Computed values

We ran DFT (PBEsol) on cubic Au₂MgSn (Fm3̄m) and found that its mean ρ0 × λ over crystal directions is 11.70 10⁻¹⁶ Ω m². When trigonal Al₂BaHg₂Mg (P3̄m1) (at the lattice parameters of BaMgAu₂Al₂) is calculated with hybrid DFT (HSE06), the near-Fermi-level density of states (DOS, window half-width ≈ 0.2 eV) is 0.358 states/eV per atom. We ran DFT (PBEsol) on monoclinic Ge₃SSe₂Y₆ (C2/m) (+0.75% biaxial strain parallel to (001)) and found that its theoretical electronic band gap is 0.0 eV. When Na2GeN2 (I4/mmm) (+0.75% biaxial strain in the (100) plane) is calculated with hybrid DFT (HSE06) (remark: without LO-TO splitting), the ω_max(Γ) is 988 1/cm.